Calculated properties

ordered NiGe0.25Si0.75 (R3, No. 146), Al dopant on a Ge site (AlGe), 1 in 4 by GGA-PBEsol => DOS near E_F (about ±0.4 eV) 0.369 states/eV per atom
ScHfSi (P63/mmc) by GGA-PBEsol => DOS near E_F (about ±0.4 eV) 0.875 states/eV per atom
ThTiB4 (Cmmm, No. 65), C dopant on a B site (CB) (site 2 of 3), 12.5% C by AM05 => DOS near E_F (about ±0.4 eV) 0.280 states/eV per atom
LiPd6Cd (P4/mmm, No. 123) by GGA-PBE => DOS near E_F (about ±0.4 eV) 0.815 states/eV per atom
BaCu2As2 (I4/mmm, No. 139) by GGA-PBE => DOS near E_F (about ±0.4 eV) 0.420 states/eV per atom
manganese aluminium boride MAB phase (Cmmm, No. 65), C dopant on a B site (CB), 1 in 10 by GGA-PBE => DOS near E_F (about ±0.4 eV) 0.602 states/eV per atom, spin polarization near the Fermi level 30.09 %, net spin magnetization integrated over the cell 5.208 μB, max. atomic spin moment m_s 0.602 μB
Nb2W3 (I4/mmm), neutral W-on-Nb antisite, 25-atom cell by r²SCAN => DOS near E_F (about ±0.4 eV) 0.492 states/eV per atom
Zr3CN2 (I4/mmm, No. 139), O dopant on a N site (ON), 25% O by LAK => DOS near E_F (about ±0.4 eV) 0.268 states/eV per atom
Cu3AsSe4 (I-42m), W substituting for As, 1 in 4 by GGA-PBEsol => DOS near E_F (about ±0.4 eV) 0.412 states/eV per atom
Pd (Fm-3m), Cu substituting for Pd, 1 in 27 by optB88-vdW (remark: doubtful) => DOS near E_F (about ±0.4 eV) 1.475 states/eV per atom
HfZr4N5 (C2/m) by GGA-PBEsol => DOS near E_F (about ±0.4 eV) 0.324 states/eV per atom
Ta3WN4 (P-6m2, No. 187) by GGA-PBE => DOS near E_F (about ±0.4 eV) 0.258 states/eV per atom
ordered Sr0.25Ca0.75Pb3 (Im-3m, No. 229) by GGA-PBE (remark: doubtful) => DOS near E_F (about ±0.4 eV) 0.468 states/eV per atom
Ta3Ru5B2 (P4/mbm) by rev-vdW-DF2 => DOS near E_F (about ±0.4 eV) 0.256 states/eV per atom
ordered Sb2Se1.5Te1.5 (Cm, No. 8) by GGA-PBEsol => DOS near E_F (about ±0.4 eV) 0.284 states/eV per atom
ZrW3Te8 (Pm) by optB88-vdW => DOS near E_F (about ±0.4 eV) 0.485 states/eV per atom